Simulation summary

At the mBEEF level, macedonite (PbTiO3) (-1% uniaxial strain along [100]) shows a computed bandgap energy of 2.4 eV.
At the HSE06 level, the Ba-Ni compound BaNi3 in R-3m (+2% uniaxial strain along [0001]) shows a computed bandgap energy of 0.0 eV.
At the PBEsol level, ScInN2 (scandium indium nitride) in I41/amd (at 10 GPa) shows a computed bandgap energy of 1.7 eV.
According to HSE12s, Ba2Au4ZnGaIn2 in C222 (-1% biaxial strain in the (001) plane) has a computed bandgap energy of 0.0 eV.